A15 Cr$_{3}$Rh, Ni$_\text{Cr}$, 1 in 24 | PBEsol | a: 4.571 Å | average distance from the dopant site to its 14 nearest neighbors: 2.639 Å | change in average atomic volume: -0.162 %
Mg$_{6}$Pd$_{5}$Sn in Immm | r2SCAN | a: 4.465 Å | b lattice parameter: 6.701 Å | lattice constant c: 13.41 Å | ρ: 6.596 g/cm³ | average distance from each atom to its closest neighbor: 2.735 Å | shortest nearest-neighbor distance: 2.684 Å
Nb5W2Mo5 in C2/m | r2SCAN | a: 9.639 Å | b lattice parameter: 4.534 Å | lattice constant c: 9.642 Å
GaPO2S2 in P1, Sb substituting for P, 1 in 6 | HSE06 | a: 5.214 Å | b lattice parameter: 5.462 Å | lattice constant c: 5.507 Å | average distance from the dopant site to its 2 nearest neighbors: 1.877 Å | change in average atomic volume: 3.182 %
μ-Ta$_{7}$Ni$_{6}$ | r2SCAN | a: 4.895 Å | lattice constant c: 26.78 Å
Fe3O4 in Amm2, B substituting for Fe (site 1 of 2), 1 in 18 | r2SCAN | a: 10.00 Å | b lattice parameter: 2.786 Å | lattice constant c: 9.866 Å | average distance from the dopant site to its 6 nearest neighbors: 2.190 Å | change in average atomic volume: 2.188 %
In3AlN3As in P3m1, S substituting for As, 1 in 4 | r2SCAN | a: 3.641 Å | lattice constant c: 11.89 Å | average distance from the dopant site to its 4 nearest neighbors: 2.448 Å | change in average atomic volume: -0.199 %
Nb$_{3}$WMo$_{4}$ in P4/mmm, Ti$_\text{W}$, 1 in 4 | r2SCAN | a: 3.204 Å | lattice constant c: 12.81 Å | average distance from the dopant site to its 8 nearest neighbors: 2.757 Å | change in average atomic volume: -0.078 %
PdGeS in Pca2$_{1}$, Tl$_\text{Ge}$, 1 in 8 | r2SCAN | a: 5.969 Å | b lattice parameter: 5.986 Å | lattice constant c: 5.942 Å | average distance from the dopant site to its 4 nearest neighbors: 2.628 Å | change in average atomic volume: 2.486 %
fergusonite lanthanum orthoniobate, S$_\text{O}$ (site 2 of 2), 1 in 16 | PBEsol | a: 7.643 Å | b lattice parameter: 11.74 Å | lattice constant c: 5.425 Å | mean separation between the doped site and its nearest neighbour (NN): 2.347 Å | change in average atomic volume: 4.492 %
MgZn$_{3}$S$_{3}$Se in P3m1 | HSE06 | a: 3.925 Å | lattice constant c: 12.84 Å | ρ: 3.835 g/cm³ | average distance from each atom to its closest neighbor: 2.379 Å | shortest nearest-neighbor distance: 2.351 Å
BaCaCdSb$_{2}$ in Cmc2$_{1}$ | r2SCAN | a: 4.752 Å | b lattice parameter: 18.84 Å | lattice constant c: 7.479 Å
TiNi$_{3}$Si$_{8}$ in R$\bar{3}$m, Pd$_\text{Ni}$ (site 2 of 2), 1 in 12 | r2SCAN | a: 3.737 Å | lattice constant c: 41.68 Å | average distance from the dopant site to its 8 nearest neighbors: 2.440 Å | change in average atomic volume: 1.411 %
Mo3SnS5Se3 in P3m1 | r2SCAN+D3(BJ) | a: 3.323 Å | lattice constant c: 25.02 Å
ZnGaAlSe$_{3}$Te in P1, Sb$_\text{Te}$, 1 in 5 | HSE06 | a: 5.706 Å | b lattice parameter: 5.738 Å | lattice constant c: 6.769 Å | average distance from the dopant site to its 3 nearest neighbors: 2.622 Å | change in average atomic volume: 0.294 %
Pt2AgSe4 in I41/amd, P substituting for Se, 1 in 16 | PBEsol | a: 7.530 Å | lattice constant c: 10.64 Å | average distance from the dopant site to its 4 nearest neighbors: 2.392 Å | change in average atomic volume: -1.055 %
La$_{3}$Pt$_{2}$In$_{3}$ in P$\bar{6}$2m | r2SCAN | a: 7.893 Å | lattice constant c: 3.926 Å | ρ: 9.026 g/cm³ | average distance from each atom to its closest neighbor: 3.089 Å | shortest nearest-neighbor distance: 3.074 Å
CsKAs$_{2}$P in Fmmm, S$_\text{As}$, 1 in 12 | r2SCAN | a: 8.692 Å | b lattice parameter: 9.927 Å | lattice constant c: 16.25 Å | average distance from the dopant site to its 2 nearest neighbors: 2.259 Å | change in average atomic volume: 0.009 %
NaGeBiTe3 in P3m1 | r2SCAN | a: 4.374 Å | lattice constant c: 11.26 Å
NiSn$_{2}$ in Fm$\bar{3}$m | r2SCAN | a: 6.226 Å
thallium pentaphosphide (TlP$_{5}$) in Pmc2$_{1}$, Se$_\text{P}$ (site 4 of 8), 1 in 20 | r2SCAN | a: 6.510 Å | b lattice parameter: 7.106 Å | lattice constant c: 12.64 Å | average distance from the dopant site to its 2 nearest neighbors: 2.597 Å | change in average atomic volume: 2.174 %
FeCo$_{2}$Ge$_{2}$ in Pmma | PBEsol | a: 4.918 Å | b lattice parameter: 3.765 Å | lattice constant c: 6.657 Å | ρ: 8.595 g/cm³ | average distance from each atom to its closest neighbor: 2.387 Å | mean Ge–neighbor distance (6 nearest neighbors): 2.412 Å
Ta$_{2}$W$_{2}$MoSi$_{10}$ in Fmm2 | r2SCAN | a: 4.581 Å | b lattice parameter: 7.930 Å | lattice constant c: 22.84 Å
Mn3GaVSe8 in R3m | r2SCAN (remark: doubtful: the cell may not be fully relaxed) | a: 7.399 Å | lattice constant c: 17.84 Å